Computed values

[transition-state theory on r²SCAN+rVV10] Cu(111) (clean surface), isopropoxodimethylaluminium adsorbed on a full inhibitor layer of acetylacetone (enol) (bound by Hacac → C5H7O2* + ½ H2; 2.7 per nm²), lateral cell area 1.48 nm², under 10 Pa of gas (remark: not checked against measurements; the inhibitors move aside, over an unknown barrier; with estimated vibrations): log10(equilibrium coverage) of the molecularly adsorbed species at 250 °C, as a fraction of sites and with reactions neglected = -2.4